DFT results

The reaction OH(surface) + 1/2 F2(g) → F(surface) + 1/2 O2(g) + 1/2 H2(g) on Si(100) 2×1 with each dimer OH-capped on one atom and H-capped on the other, the OH-capped atoms all on the same side of the row, and 2.5 F per nm² substituted for OH (1.18 nm² cell) was studied in r2SCAN+rVV10 (remark: this method missed its lab check on metals), where its avg. reaction energy, zero to current coverage equals -0.69 eV. Within rev-vdW-DF2//r2SCAN+rVV10, the reaction HI(g) → I(surface) + 1/2 H2(g) on initially clean Cu(100) after adsorption of 11.8 I atoms per nm² (1.01 nm² cell) (remark: r2SCAN+rVV10 missed its lab check; a rebuilt layer, which a real surface needn't reach) is found to have an avg. reaction energy, zero to current coverage of -1.06 eV. The reaction 1/2 H2(g) → H(surface) on initially clean Al(111) after adsorption of 3.6 H atoms per nm² (0.83 nm² cell) was studied in rev-vdW-DF2//r2SCAN+rVV10 (remark: r2SCAN+rVV10 missed its lab check), where its avg. reaction energy, zero to current coverage equals 0.25 eV and its avg. reaction energy, initial coverage 1.2 nm⁻², final coverage as stated equals 0.26 eV. Within r2SCAN+rVV10, the reaction OH(surface) + HCl(g) → Cl(surface) + H2O(g) on OH-covered m-HfO₂(001) with 7.6 nm⁻² bridge-bonded OH, after one-for-one Cl-for-OH exchange of 3.8 OH nm⁻² (1.05 nm² cell) (remark: not checked against measurements) is found to have an avg. reaction energy, zero to current coverage of 0.02 eV and an avg. reaction energy, initial coverage 1.9 nm⁻², final coverage as stated of 0.03 eV.